| crystal | space group | system | method | remark | result |
|---|---|---|---|---|---|
| process Si(OH)3(CH3) + S(O)2(OH)(OOH) → Si(OH)3(OCH3) + H2SO4 in the aqueous phase | - | undissociated solutes at 1 mol L⁻¹ in pure water, no explicit solvent molecules | LC-ωPBE-D3(BJ)/SMD//B3LYP-D4 | checked against only a few measurements | free-energy change ΔG from reactants to products at 25 °C -351.2 kJ mol⁻¹ |
| surface step IrH* + H* → Ir* + H2* on the Ir(111) surface | - | - | optB88-vdW//rev-vdW-DF2 | this method puts whole depositions too far uphill | ΔE_rxn (species adsorbed separately) 0.94 eV |
| gas-phase Sb⁻ formation from Sb(CF3)⁻ by CF3 elimination | - | - | ωB97M-V//ωB97X-D3(BJ) | not checked against measurements | ΔE_diss(0 K) 2.94 eV |
| low-density a-InGaZnO4 model with ρ = 4.75 g·cm⁻³ | - | O atom (bonded to 1 In, 1 Ga and 1 Zn; to 2 In, 1 Ga and 1 Zn without the defect; 2.79 Å from the defect) at an O vacancy holding one H (charge -1; as H on metal; the missing O was bonded to 3 In; nearest metals In at 1.6 Å, In at 1.9 Å, In at 2.1 Å, Zn at 3.0 Å and Zn at 3.3 Å) | DFT (r2SCAN) | such values missed their lab check; a learned potential made the glass; it may ionize in a larger cell; metals trap two of the electrons, and in HSE06 such forms are almost never as stable as charge +1 | ¹⁷O NMR quadrupolar coupling parameter C_Q 4.39 MHz; η (EFG) 0.86 |
| bare Si(100) in the p(2×2) buckled-dimer reconstruction | - | surface Si atom (bonded to 3 Si, and to O of the adsorbate; 0.4 Å below the adsorbate-free surface's top heavy atom) beside intact adsorbed CF3COOH, adsorbed at an areal density of 0.85/nm² | PBEsol ΔSCF on r²SCAN+rVV10 geometries | at best metastable, as a reacted form is lower | Si 2p3/2 XPS peak position on a binding-energy scale zeroed at the adsorbate-free surface's vacuum level and calibrated with one measured line 104.81 eV; Si 2p3/2 CLS relative to the substrate component 0.47 eV |
| amorphous In-Ga-Zn-O (In:Ga:Zn = 2:1:2) | - | Ga atom (neighbours O at 1.84, 1.85, 1.88 and 1.90 Å; nearest metal Zn at 2.89 Å; 3.3 Å from the defect) at an O vacancy (charge +2; the missing O was bonded to 2 In, 1 Ga and 1 Zn; nearest metals Zn at 1.9 Å, Ga at 2.0 Å, In at 2.4 Å, In at 2.6 Å and Ga at 3.3 Å) | HSE06 on r²SCAN geometries | such values missed their lab check; a learned potential made the glass | nuclear quadrupole coupling constant C_Q of ⁷¹Ga 18.9 MHz; η (EFG) 0.55 |
| copper | Fm-3m | free-standing (111) slab, 3.1 nm thick,, 15 ML thick | PBEsol on rescaled r²SCAN geometries | - | N(EF) 0.304 states/(eV atom) |
| gas-phase dissociation PtHMe3 → PtMe3 + H | - | - | ωB97M-V//ωB97X-D3(BJ) | not checked against measurements | BDE(0 K) 2.32 eV |
| aqueous Si(OSiH3)(NH2)2-NHSiH3 + HF + H3O⁺ reaction (Si–N cleavage, silicon oxynitride cluster model) | - | 3 extra explicit H2O, [preassociated etchant] = 1 M, associative mechanism | r²SCAN-D4/SMD//B3LYP-D4 | this method missed its lab check | G_rel of the 4th intermediate (adduct, 25 °C, separated reactants as reference) -80.8 kJ mol⁻¹; relative Gibbs free energy of TS5 (2 H transfers, 25 °C, separated reactants = 0) -83.7 kJ mol⁻¹; Gibbs free energy at 25 °C of adduct intermediate Int5 referenced to the infinitely separated reactants -126.9 kJ mol⁻¹; TS6 Gibbs energy vs. free reactants (Si-N bond rupture, 25 °C) -107.5 kJ mol⁻¹; G_rel of the product complex (25 °C, reference: infinitely separated reactants) -133.3 kJ mol⁻¹ |
| rhodium aluminide | Pm-3m | vacancies created by randomly removing Al atoms, 24% of Al sites, equivalent to 11.8 per 100 total lattice sites | DFT-PBEsol | - | typical Al–Al nearest-neighbor distance 2.86 Å; typical separation of Al from its nearest Rh neighbour 2.49 Å; typical Rh–Rh nearest-neighbor distance 2.83 Å |
| elemental ruthenium | Fm-3m | substitutional Ag on the Ru site at the (111) intrinsic stacking fault | PBEsol on rescaled r²SCAN geometries (VASP) | not checked against measurements; the reference site may not be converged | segregation energy at the site closest to the fault plane (negative = bound) 0.585 eV; segregation energy at the lowest-energy site near the fault (negative = bound) -0.081 eV |
| initially bare NiSi(010), in the setting Pnma, whose b is the shortest axis, after adsorbing 7.1 Br per nm² | - | removal of one surface atom as SiBr4(g), 1.13 nm² cell | r²SCAN+rVV10 | not checked against measurements; a rebuilt layer, which a real surface needn't reach; an upper bound; the starting surface has a lower form | energy cost of removal at the easiest site found, with any ligands abstracted from the surface 3.26 eV |
| elementary step Al(CH3)3Br* + * → Al(CH3)3* + Br* on Mo(110) | - | - | optB88-vdW//rev-vdW-DF2 | the same calculation in rev-vdW-DF2 missed its lab check; an adsorbate has partly split; a pose with a barely broken bond is lower; the path may rise further; only an estimate, as no saddle converged; further bonds break past the saddle | reaction barrier measured from the adsorbed reactant 0.01 eV |
| two-atom system of uncharged Cr and Rh in free space | - | lowest-energy electronic solution found, vs. two non-interacting atoms | scalar-relativistic LDA | not checked against measurements | interatomic potential at 0.25 Å 10967.5 eV; interatomic potential at 0.3 Å 7127.3 eV; interatomic potential at 0.35 Å 4771.3 eV; interatomic potential at 0.4 Å 3326.4 eV; interatomic potential at 0.45 Å 2382.1 eV; interatomic potential at 0.5 Å 1748.6 eV |
| a-SiO2 | - | reaction Si-O + NH3 → Si-NH2 + H-O of one molecule with one Si-O bond, one 1.63 Å bond taken as typical, in a 125° Si–O–Si linkage with 4 O on the attacked Si and 2 Si on the leaving-group O, reactant state with the molecule nearby | r²SCAN+rVV10 | a learned potential made the glass | Si(attacked)–O(leaving) distance 1.62 Å; interatomic distance from the attacked Si center to the N of the reacting molecule 3.60 Å; internuclear distance r from the transferred H to the N of the attacking molecule 1.02 Å; distance between the leaving-group oxygen and the transferring hydrogen 5.33 Å |
| bare (110) face of tungsten | - | reaction HfCp2Cl2 → Hf(C5H5)2Cl* + Cl* (HfCp2Cl2 = dichlorobis(cyclopentadienyl)hafnium) at a full inhibitor layer of (dimethylamino)trimethylsilane (bound by SiMe3(NMe2) → SiC5H14N* + ½ H2; 2.0 per nm²), lateral cell area: 1.48 nm² | r²SCAN+rVV10 | its electronic state is in doubt; the inhibitors move aside, over an unknown barrier | d(Hf–Cl) of the reacting pair at the TS 3.46 Å; d(Cl–W) of the reacting pair at the TS 3.83 Å |
| clean (001) surface of germanium with 2×1 periodicity | - | neutral C atom on Ge's site, 1.28 nm² slab cell | r²SCAN+rVV10 | - | avg. C-host bond length (top atomic layer) 1.94 Å; average bond length between C in the second atomic layer and its host neighbors 2.07 Å; mean length of the C atom's bonds to the host (in the third atomic layer (between the dimer rows)) 2.10 Å; mean length of the C atom's bonds to the host (in the third atomic layer (under a dimer row)) 2.05 Å; mean length of the C atom's bonds to the host (in the fourth atomic layer (between the dimer rows)) 2.11 Å; mean length of the C atom's bonds to the host (in the fourth atomic layer (under a dimer row)) 2.06 Å |
| zinc-blende SiGe | F-43m | (C_Si–Vac_Si) defect complex, an ordered alloy, charge +1, spin 1/2, about Cs symmetry, nucleus: Si with 4 Ge at 2.39 to 2.47 Å, 2.47 Å from the atom with the most spin, mean of 2 alike | PBEsol on HSE06 geometries | sensitive to the k-mesh | spin density integrated over the atom's Voronoi cell 0.030 electrons |
| rutile TiO2 with 7 Ti replaced by Sn in a supercell of 8 formula units | - | one quasi-random cell, stress-free, space group Immm | DD-PBE0 on r²SCAN+rVV10 geometries | not checked against measurements | theoretical VBM–CBM gap 3.7 eV |
| intermediate in the gas-phase ligand-exchange reaction RhF6 + AlCl3 → RhClF5 + AlCl2F | - | quartet, whose only reacting bonds are the old Rh-F and the new Al-F | ωB97X-D3(BJ) | - | Al-F internuclear distance for the bond formed in going from reactants to products 1.74 Å; Al-F MBO (bond formed on reaction) 0.80 |
| wurtzite AlN doped with 16.7% Gd on the cation sites | - | cell relaxed to zero stress, single Al40Gd8N48 SQS, all units switched together via the layered hexagonal phase | DFT (r2SCAN) | the same calculation in r2SCAN+rVV10 missed its lab check; real films switch at far lower fields | homogeneous-switching coercive field from the path's steepest slope, forward 34.0 MV/cm; Ec,int from the path's maximum slope, backward direction 32.8 MV/cm |
| cubic indium monophosphide | F-43m | B_In, neutral, defect concentration 1 × 10²⁰ cm⁻³ | PBEsol (partly with r²SCAN force constants) + T-matrix and Boltzmann transport | the same calculation in r2SCAN missed its lab check | drop in κ_lat at T = 300 K 57 %; excess thermal resistivity at 300 K 26 m K/kW |
| single V atom on freestanding pristine monolayer MoTe2 in the 1H phase | - | - | HSE06+rVV10 on r²SCAN+rVV10 geometries | not checked against measurements; a trap on the path costs more to leave; assumes that the spin changes freely | through-plane migration barrier across the sheet from the landing site 1.00 eV |
| Ag adatom on a free-standing graphene monolayer with one missing C atom | - | landing site, 71 atoms in the sheet supercell | r²SCAN+rVV10 | - | adatom-side work function 3.85 eV |
| Pt in place of one Ti atom 4.7 Å below the Si-terminated C54-TiSi2(111) surface | - | axes a < b < c | BEEF-vdW on rescaled rev-vdW-DF2 geometries | the same calculation in rev-vdW-DF2 missed its lab check on pure metals; the clean surface is partly reconstructed | reaction energy ΔE for host + Pt(s) → Pt-substituted host + Ti(s) 1.46 eV |
| amorphous In-Ga-Zn-O (In:Ga:Zn = 3:1:1) | - | In atom (neighbours O at 2.12, 2.18, 2.19, 2.23, 2.25 and 2.30 Å; nearest metal Zn at 3.10 Å; 4.81 Å from the defect) at an O vacancy (charge +1; the missing O was bonded to 1 In and 3 Zn; nearest metals In at 2.1 Å, Zn at 2.2 Å, Zn at 2.5 Å, Zn at 2.7 Å and Zn at 3.3 Å) | HSE06 on r²SCAN geometries | not checked against measurements; a learned potential made the glass; it may ionize in a larger cell; this method's Ga and In couplings were 30 to 70% too small in two measured radicals; the isotropic part lacks core polarization; this form is never the stable one in HSE06 | isotropic hyperfine parameter a for In-115 174 MHz; weakest principal hyperfine coupling to the indium-115 nucleus 173 MHz; principal hyperfine parameter Aii of ¹¹⁵In (second largest in magnitude) 173 MHz; A_max(¹¹⁵In) (hyperfine principal value of largest magnitude) 178 MHz |
| amorphous In-Zn mixed oxide with a molar In-to-Zn ratio of 1:1 | - | O atom (bonded to 2 In and 2 Zn; 3.93 Å from the defect) at interstitial H (charge +1; as a hydroxyl; nearest metals Zn at 2.2 Å, Zn at 2.3 Å, In at 2.4 Å, Zn at 2.8 Å and In at 2.9 Å) | DFT (r2SCAN) | such values missed their lab check; a learned potential made the glass | ¹⁷O NMR quadrupolar coupling parameter C_Q 2.72 MHz; η (EFG) 0.60 |
| monoclinic zirconium(IV) oxide | - | As_Zr, charge +1, atom: O with 3 Zr at 2.05 to 2.11 Å, 3.0 Å from the defect | PBEsol ΔSCF on r²SCAN geometries | such values missed their lab check | O 1s BE shift referenced to the same crystallographic site in the pristine host -0.47 eV; O 1s core-level binding energy shift relative to the average over O sites in the perfect crystal -0.24 eV |
| two-atom system of uncharged Li and Se in free space | - | lowest-energy electronic solution found, vs. two non-interacting atoms | scalar-relativistic LDA | not checked against measurements | interatomic potential at 0.35 Å 600.3 eV; interatomic potential at 0.4 Å 440.0 eV; interatomic potential at 0.45 Å 328.3 eV; interatomic potential at 0.5 Å 246.3 eV; interatomic potential at 0.6 Å 140.5 eV; interatomic potential at 0.7 Å 82.85 eV |
| tetragonal (P42/nmc) Hf0.5Zr0.5O2 co-doped with 12.5 at.% Al and 12.5 at.% Ta (cation basis) | - | fully relaxed Hf12Zr12Al4Ta4O64 supercell, one special quasi-random structure | DFT (r2SCAN) | not checked against measurements; the tetragonal cell is distorted, and is tetragonal only on average | shortest lattice parameter of the pseudocubic cell 5.025 Å; second-longest pseudocubic lattice parameter 5.059 Å; longest pseudocubic axis 5.254 Å |
| *COH → *CO + *H on the Al/Co-terminated CoAl(110) facet | - | - | r²SCAN+rVV10//rev-vdW-DF2 | the same calculation in rev-vdW-DF2 missed its lab check; the slab's lower magnetic state isn't used | reaction barrier measured from the adsorbed reactant 0.98 eV |
| L12 Ag3Mg | Pm-3m | - | DFT (r2SCAN) | not checked against measurements | PDOS_Mg-s(EF)/ΣPDOS(EF) 10 %; Mg-p fraction of the projected DOS at the Fermi energy 11 %; PDOS_Ag-s(EF)/ΣPDOS(EF) 38 %; Ag-p fraction of the projected DOS at the Fermi energy 28 %; Ag d contribution to the projected density of states at the Fermi level 12 % |